Q: What does optB88-vdW//rev-vdW-DF2 give for the reaction Co(iPr-amd)2* → Co(iPr-amd)* + iPr-amd* on Co/Si-terminated CoSi(100) precovered with 1.9 N(CH3)2 per nm² (1.56 nm² cell, iPr-amd: N,N'-diisopropylacetamidinate) (remark: the same calculation in rev-vdW-DF2 missed its lab check on clean surfaces' barriers; the barrier may be far too high, as the path may not begin at the reactant's lowest pose; the surface itself rearranges; the layer rearranges into a higher form than its reference, and a lower one may exist; only an estimate, as no saddle converged)?
A: The E_TS − E(gas-phase reactant) is -0.91 eV.

Task: estimate the RPBE//rev-vdW-DF2 result for the reaction Rh(C2H4)2(acac)* → Rh(CH3C(O)CHC(CH2)O)(C2H4)2* + H* on Rh(111) precovered with 5.7 NH per nm² (1.57 nm² cell, acac: acetylacetonate) (remark: the barrier may be far too high, as the path may not begin at the reactant's lowest pose; any barrier to entering the layer is left out).
Answer: E_TS − E(gas-phase reactant) 3.35 eV

Task: estimate the RPBE//rev-vdW-DF2 result for the reaction AlH3(N(CH3)3)* → AlH2(N(CH3)3)* + H* on Al/Sc-terminated Al3Sc(111) precovered with 5.2 I per nm² (periodic surface cell of 1.16 square nanometres).
Answer: E_TS − E(gas-phase reactant) 0.28 eV

Q: What does optB88-vdW//rev-vdW-DF2 give for SiHCl3* → SiCl3* + H* on the Sc/Si-terminated ScSi(010) surface (lattice constants c < a < b) (remark: the same calculation in rev-vdW-DF2 missed its lab check; the path may rise further; it probably has a faster way to split; only an estimate, as no saddle converged; a reactant or product has no intact minimum; further bonds break past the saddle)?
A: The E_TS − E(gas-phase reactant) is -3.02 eV.

Task: estimate the RPBE//rev-vdW-DF2 result for the reaction Ru(cymene)(tmm)* → Ru(cyclo[C(CH(CH3)2)CHCHC(CH2)CHCH])(tmm)* + H* on Ru(0001) precovered with 3.8 NH per nm² (1.59 nm² cell, cymene: p-cymene, tmm: trimethylenemethane) (remark: any barrier to entering the layer is left out).
Answer: E_TS − E(gas-phase reactant) 2.23 eV

Q: What does optB88-vdW//rev-vdW-DF2 give for the reaction (CH3)3CNH2* → CH3C(CH2)(CH3)NH2* + H* on Mo(110) precovered with 1.1 PhMe per nm² (1.75 nm² cell) (remark: the same calculation in rev-vdW-DF2 missed its lab check on clean surfaces' barriers; any barrier to entering the layer is left out)?
A: The E_TS − E(gas-phase reactant) is -0.54 eV.

Task: estimate the optB88-vdW//rev-vdW-DF2 result for the reaction SiH3N(CH3)2* → N(CH3)2* + SiH3* on Si-terminated TaSi2(10-12) precovered with 7.9 CH3 per nm² (periodic surface cell of 1.53 square nanometres) (remark: the same calculation in rev-vdW-DF2 missed its lab check on clean surfaces' barriers; the layer has a lower arrangement that the search missed; the saddle has no imaginary mode on a rigid slab; the surface itself rearranges; the layer rearranges into a higher form than its reference, and a lower one may exist).
Answer: E_TS − E(gas-phase reactant) 0.97 eV

Q: What does RPBE//rev-vdW-DF2 give for the surface reaction SiH3N(CH3)2* → SiH2N(CH3)2* + H* on the (110) face of CsCl-type RuSi with mixed Ru–Si termination and 6.2 preadsorbed CO per nm² (periodic surface cell of 0.97 square nanometres) (remark: the surface itself rearranges)?
A: The E_TS − E(gas-phase reactant) is 0.98 eV and the change in transition-state energy from the clean surface, with both energies relative to the gas is 1.71 eV.